{"compound": "the reaction HN(CH3)2* → N(CH3)2* + H* on Mo/N-terminated β-Mo2N(001)", "method": "harmonic transition-state theory on rev-vdW-DF2", "remark": "this method missed its lab check on barriers", "200 °C forward rate constant, log10(k/s⁻¹)": 4.8, "300 °C forward rate constant, log10(k/s⁻¹)": 6.3, "400 °C forward rate constant, log10(k/s⁻¹)": 7.3, "log10 of the backward rate constant in site⁻¹ s⁻¹ at 300 °C and unit coverages": 4.1, "log10 γ at 300 °C, γ = reaction probability per gas-surface collision": 0.0}
{"compound": "wurtzite AlN with a pair of Sc atoms on Al sites at the 180° domain wall on (10-10)", "system": "(10-10) IDB*, defect charge q = 0, sites (0.333, 0.667, 0) and (-0.333, 0.333, -0.5) referred to the non-polar parent structure, wall area per defect 93 Å²", "method": "PBEsol on r²SCAN+rVV10 geometries", "remark": "not checked against measurements", "binding energy of the defect to the domain wall, positive for attraction [eV]": 0.162, "abs(E_domain 1 − E_domain 2) of the defect [eV]": 0.001}
{"compound": "HfN", "space_group": "Fm-3m, No. 225", "system": "solute Mo atoms, rich limits from the elemental reference phases or the onset of spontaneous vacancy formation, neglecting secondary compound phases", "method": "optB86b-vdW on r²SCAN geometries", "remark": "not checked against measurements", "equilibrium activation energy for diffusion by the interstitial mechanism, relative to its most stable site (Hf-rich limit) [eV]": 9.48, "equilibrium activation energy for diffusion by the interstitial mechanism, relative to its most stable site (N-rich limit) [eV]": 11.14}
{"compound": "beta-Ga₂O₃", "system": "C atom occupying an O lattice site neighboring a native Ga interstitial (C_O–Gaᵢ), net charge +1, O and Ga sites with coordination numbers 3 and 4 respectively, near-Cs geometry of C1 symmetry", "method": "PBEsol at r²SCAN's lattice", "average C–Ga bond length over 2 bonds to the defect C [Å]": 1.853}
{"compound": "amorphous multicomponent oxide with In, Ga and Zn cations in a mole ratio of 2:1:2", "system": "In atom (bonded to 5 O; to 6 O without the defect; 2.61 Å from the defect) at an O vacancy (charge +2; the missing O was bonded to 2 In, 1 Ga and 1 Zn; nearest metals Zn at 1.9 Å, Ga at 2.0 Å, In at 2.4 Å, In at 2.6 Å and Ga at 3.3 Å)", "method": "r2SCAN", "remark": "not checked against measurements; a learned potential made the glass; without the cell's charged background, about 0.2 eV higher per unit of positive charge; with the core hole its sign may differ", "initial-state contribution to the In 1s binding energy shift from the average over In atoms in the defect-free film [eV]": 0.23, "initial-state In 1s core-level shift (CLS) from the same atom's binding energy in the pristine structure [eV]": 0.11}
{"compound": "a-WO₃ with 4.1 OH/nm² (W native oxide model)", "system": "reaction O-H* + Hf(NMe2)4 → O-Hf(NMe2)3* + HNMe2 (Hf(NMe2)4 = tetrakis(dimethylamido)hafnium) at a full inhibitor layer of (dimethylamino)trimethylsilane (bound by SiMe3(NMe2) + H* → SiC3H9* + C2H7N; 2.7 per nm²), in-plane cell area 1.46 nm²", "method": "rev-vdW-DF2//r²SCAN+rVV10", "remark": "not checked against measurements; a surface atom is drawn up, over an unknown barrier; from a constrained structure, not a true saddle; one patch of a glass that a learned potential made; the true top may be higher", "E_TS relative to the separated reactants [eV]": 2.70, "activation energy from the adsorbed state [eV]": 3.27, "transition-state energy difference between the inhibited and uninhibited surfaces (inhibited − uninhibited, each at its best site) [eV]": 3.80}
{"compound": "gaseous HfCp(NMe2)2", "system": "name: (cyclopentadienyl)bis(dimethylamido)hafnium", "method": "ωB97M-V without VV10//ωB97X-D3(BJ)", "dipole moment [D]": 0.25}
{"compound": "initially bare α-quartz SiO2(0001), closed by siloxane bridges, after adsorbing 2.8 HCl per nm²", "system": "1.44 nm² cell", "method": "HSE06//r²SCAN+rVV10", "remark": "a rebuilt layer, which a real surface needn't reach", "valence band edge of the top half of the slab, referenced to the vacuum level [eV]": -9.20, "LUMO level of the upper half of the slab relative to vacuum [eV]": -1.36}
{"compound": "gaseous InH(NMe2)2", "system": "name: bis(dimethylamido)hydridoindium", "method": "ωB97X-D3(BJ)", "distance from the indium centre to a ligand hydrogen atom [Å]": 1.708, "distance from the indium centre to a ligand nitrogen atom [Å]": 2.010, "θ(H–In–N) [degrees]": 120, "∠N–In–N [degrees]": 120}
{"compound": "gaseous ScBr", "system": "name: scandium monobromide", "method": "binary-encounter-Bethe (BEB) theory on Hartree-Fock orbitals with an ωB97M-V threshold", "remark": "not checked against measurements; Hartree-Fock's electronic state may differ from DFT's; a ground state's spin is unsure", "k_iz (Maxwellian, T_e = 2 eV) [m³/s]": 1.6e-15, "k_iz (Maxwellian, T_e = 3 eV) [m³/s]": 7.2e-15, "k_iz (Maxwellian, T_e = 5 eV) [m³/s]": 2.9e-14, "k_iz (Maxwellian, T_e = 10 eV) [m³/s]": 9.9e-14}
{"compound": "HfSiO₄", "space_group": "I4₁/amd, No. 141", "system": "O-site vacancy (V_O), charge -3, spin 1/2, about Cs symmetry, nucleus: Si with 3 O at 1.77 to 1.78 Å and 1 Hf at 2.53 Å, 2.53 Å from the atom with the most spin", "method": "r²SCAN on HSE06 geometries", "remark": "the state is in doubt; the isotropic part lacks core polarization", "²⁹Si isotropic hyperfine coupling constant [MHz]": 35.0, "anisotropic part b of the silicon-29 hyperfine interaction (where A∥ = a + 2b) [MHz]": -17.6}
{"compound": "diamond cubic Si", "system": "substitutional I impurity (I_Si), net charge +1 per defect, number density 1 x 10^20/cm^3, scattering by free charge carriers excluded", "method": "r²SCAN + T-matrix and Boltzmann transport", "remark": "this method missed its lab check on dopants that give free carriers; rough, as its electronic state depends on the k-points", "k_L (T = 200 K) [W/(m K)]": 74.3, "k_L (T = 400 K) [W/(m K)]": 46.0, "k_L (T = 600 K) [W/(m K)]": 34.3}